Simulation summary

Calculations on tetragonal MnCuYGe₂ (space group I-4m2, tetragonal) (+1.5% uniaxial strain along [110]) with HISS yield a density of states within about 0.2 eV of the Fermi energy of 0.306 states/eV per atom, a spin polarization around the Fermi energy of -49.73 %, a maximum local spin moment of 4.224 μ_B, an E_strain of 1.570 meV per atom and a uniaxial stress (tension positive) of 1.857 GPa.
Calculations on hexagonal Al₆PdGe₂ (space group P-62m, hexagonal) with PET-OMAD-S (machine-learned potential) (remark: without LO-TO splitting) yield an ω_max(Γ) of 334 1/cm.
With r2SCAN, we obtain for trigonal Ir₂Ni (space group P-3m1, trigonal) (on the lattice of RuIr2) a mean nearest-neighbour distance of 2.669 angstrom and a mean distance between the nickel site and the 12 closest atoms of 2.686 angstrom.
With LDA, we obtain for MgCd3Se4 (space group P-43m) a theoretical energy band gap of 0.93 eV.
Calculations on β-Ga₂Se₃ (-0.8% biaxial strain in the (001) plane) with r2SCAN yield an E_strain of 0.846 meV per atom and a direction-averaged in-plane stress σip (positive for tension) of -0.683 GPa.
Calculations on cubic PbAuSc (space group F-43m, cubic) with r2SCAN yield a lowest zone-center optical phonon frequency (negative if imaginary) of 127.4 1/cm.
With r2SCAN, we obtain for monoclinic Pb₃Ca₂O₈ (space group C2/m, monoclinic) (at 10 GPa) a longest Ca bond length in the first coordination shell of 2.432 angstrom and a volumetric strain of -7.946 %.
Calculations on MgHgSeTe (space group R3m) with BEEF-vdW yield a lowest zone-center optical phonon frequency (negative if imaginary) of 33.42 1/cm.
With Tersoff (force field), we obtain for wurtzite BeO (space group P6₃mc, hexagonal) (-0.75% biaxial strain in the (11-20) plane) an E_strain of 1.365 meV per atom and a direction-averaged in-plane stress σip (positive for tension) of -3.990 GPa.
Calculations on rhombohedral TlCsO₂ (space group R-3m, rhombohedral) (-0.75% biaxial strain in the (0001) plane) with r²SCAN+D3(BJ)-ATM yield an E_strain of 1.202 meV per atom and a direction-averaged in-plane stress σip (positive for tension) of -1.429 GPa.
With PET-OMAD-S (machine-learned potential), we obtain for tetragonal BaS₂ (space group I4/mcm, tetragonal) (+1% biaxial strain in the (001) plane) an E_strain of 1.335 meV per atom and a direction-averaged in-plane stress σip (positive for tension) of 0.798 GPa.
With HSE06, we obtain for tetragonal Mg₂PdY₃ (space group P4/mmm, tetragonal) a volume per atom of 25.5 Å³/atom.
With LDA, we obtain for rhombohedral Ti₄BN₃ (space group R-3m, rhombohedral) a density of states within about 0.2 eV of the Fermi energy of 0.360 states/eV per atom.
Calculations on ZrNi2Cu3 (space group P6/mmm) with r2SCAN yield a volume per atom of 13.1 Å³/atom.
Calculations on InRhF6 (space group R-3) with WC (remark: doubtful) yield a hole conductivity effective mass (directional harmonic mean) of 6.014 m_0.
Calculations on rhombohedral W₃NbO₈ (space group R3m, rhombohedral) with rVV10 yield an elastic constant C33 of 65.07 GPa, an elastic constant C44 of 12.54 GPa, a maximum zone-centre vibrational frequency of the computational cell of 698.1 1/cm and a Hill-averaged Poisson ratio of 0.264.
Calculations on MoPt2-type Ni₂V with HSE06 yield a density of states within about 0.2 eV of the Fermi energy of 0.584 states/eV per atom and a ⟨vF⟩ of 5.135 10⁵ m/s.
Calculations on monoclinic ZrHfCa₂Sb₄ (space group P2/m, monoclinic) with HSEsol yield a density of states within about 0.2 eV of the Fermi energy of 0.154 states/eV per atom.
With G0W0+BSE, we obtain for tetragonal WLiCsO₄ (space group I-4, tetragonal) a binding energy of the lowest Q = 0 exciton of 2.549 eV, an excitation energy of the lowest-lying bright excitonic state of 4.655 eV and a BSE refractive index at 589 nm of 1.662.
Calculations on rhombohedral TlZnAsSe (space group R3m, rhombohedral) with r²SCAN+D4 yield a density of states within about 0.2 eV of the Fermi energy of 0.024 states/eV per atom.
Calculations on MgHgTe2 (space group P-4m2) (-1% biaxial strain in the (001) plane) with B3LYP+SOC yield a volume per atom of 35.7 Å³/atom.
Calculations on ZrMoSi6 (space group P4/mmm) (on the lattice of ZrMoAl6) with PBEsol yield a total magnetic moment per atom of 0.05 μB per atom.
Calculations on orthorhombic Mg₂Sc₃TiC₂Sn₂ (space group Fmmm, orthorhombic) with PBEsol yield a polycrystalline longitudinal sound velocity of 6.712 km/s, an isotropic aggregate VS of 4.178 km/s and a Debye temperature from elastic constants of 532.7 K.
Calculations on monoclinic CuMgKSe₂ (space group P2/c, monoclinic) with HSE06 (remark: doubtful: it includes the strain energy of another functional's geometry) yield an E_form of -1.07 eV atom⁻¹.
With TASK, we obtain for monoclinic MoP₂ (space group C2/m, monoclinic) (+3% biaxial strain in the (001) plane) a density of states within about 0.2 eV of the Fermi energy of 0.284 states/eV per atom.
Calculations on hexagonal Al₃CdLa₃Ge₂ (space group P-62m, hexagonal) with HISS+SOC yield a theoretical energy band gap of 0.00 eV.
With PET-MAD-S 1.6 (machine-learned potential), we obtain for Rb2I2Br3Cl (space group R3m) a VRH shear modulus G of 4.05 GPa, a modulus of elasticity (Hill average) of 10.83 GPa, a maximum zone-centre vibrational frequency of the computational cell of 225.7 1/cm, an excess enthalpy over a mechanical mixture of R-3m RbIBr₂ and R-3m RbICl₂ of 2.539 meV per atom, a Hill-averaged Poisson ratio of 0.339 and a polycrystalline longitudinal sound velocity of 2.059 km/s.
With r²SCAN+D3(BJ), we obtain for trigonal RhK₂O₂F (space group P-3m1, trigonal) a volume per atom of 13.7 Å³/atom.
Calculations on monoclinic SbB₃O₆ (space group C2, monoclinic) with PET-OMAD-S (machine-learned potential) yield a VRH shear modulus G of 38.27 GPa, a modulus of elasticity (Hill average) of 94.09 GPa, a Hill-averaged Poisson ratio of 0.229, a polycrystalline longitudinal sound velocity of 5.426 km/s, an isotropic aggregate VS of 3.216 km/s and a Debye temperature from elastic constants of 473.6 K.
Calculations on tetragonal RhMnCaP₂ (space group I-4m2, tetragonal) (+1% uniaxial strain along [100]) with PBEsol+DMFT yield a maximum PM-phase persistent d-shell moment of 0.425 μ_B, a maximum instantaneous local moment of a d shell of 1.975 μ_B and a quasiparticle mass enhancement factor m*/mb of 1.356.
With HSE06, we obtain for tetragonal Zn₂Eu₃Ba (space group P4mm, tetragonal) a total magnetic moment per atom of 3.73 μB per atom.
With r2SCAN, we obtain for trigonal Ca₂H₃Cl (space group P-3m1, trigonal) a volume per atom of 14.0 Å³/atom.